Simulation summary

* hexagonal ZnIn2S4 [P-3m1], mercury atom occupying an indium lattice site (6-fold site), 1 of 12 replaced: optB86b-vdW (remark: doubtful: the moment doesn't fit the electron count, so bands are partly filled on this k-mesh) net spin magnetic moment per cell 0.556 μB, largest single-site spin moment (m_max) 0.063 μB
* SrAu2Ga [P63/mmc], cadmium atom occupying a gold lattice site, 1 of 16 replaced: PBEsol DOS within ~0.4 eV of EF 0.472 states/eV per atom
* EuFCl [P4/nmm], (100) surface, 8.0 Å film: r2SCAN ionization potential 2.24 eV
* MnNi3Ga2 [P-3m1], (10-10) surface plane, 7.0 Å thick: HSE06 (remark: doubtful: the cells may be in different spin or electronic states, so their differences needn't come from the stated change) net magnetic moment μ 0.92 Bohr magnetons per atom
* NaLiBe2P2 [P-3m1], (11-20) surface plane, 5.5 Å thick: r2SCAN electron affinity χ 3.13 eV
* cubic perovskite BaMoO3 [Pm-3m], Ca substituting for Mo, 1 in 8: r2SCAN+D3(BJ) DOS within ~0.4 eV of EF 0.341 states/eV per atom
* MgRh2Pt [P4/mmm], cadmium atom occupying a magnesium lattice site, 1 of 8 replaced: PBEsol DOS within ~0.4 eV of EF 0.905 states/eV per atom
* CrB-type ZrSi, (100) surface plane, 11.2 Å thick: TM vacuum work function 4.02 eV